Calculations on SnNbS2 (P6_3/mmc) with r2SCAN meta-GGA yield a majority-minus-minority spin polarisation of the current of 0.0 %, a smallest unscreened plasma frequency for any polarisation direction of 2.20 eV, a maximum directional plasma frequency ωp,max of 4.97 eV, a bulk resistivity times mean free path, ρ0λ of 24.3 10⁻¹⁶ Ω m², a (ρλ)_min (best transport axis) of 18.3 10⁻¹⁶ Ω m² and a (ρλ)_max (worst axis) of 71.5 10⁻¹⁶ Ω m².
Calculations on PdPt2In3 (Cmmm) with r²SCAN+rVV10 yield a majority-minus-minority spin polarisation of the current of 0.0 %, an rms Fermi velocity of 9.52 10⁵ m/s, a smallest unscreened plasma frequency for any polarisation direction of 3.13 eV, a bulk resistivity times mean free path, ρ0λ of 15.2 10⁻¹⁶ Ω m², a (ρλ)_min (best transport axis) of 6.7 10⁻¹⁶ Ω m² and a (ρλ)_max (worst axis) of 43.5 10⁻¹⁶ Ω m².